DFT results

Ba2HfSe4 (I4/mmm), +1% biaxial strain in the (001) plane | PET-OMAD-S+D3(BJ) (machine-learned potential) | E_strained − E_unstrained 2.277 meV/atom | mean biaxial stress (tension positive) 1.213 GPa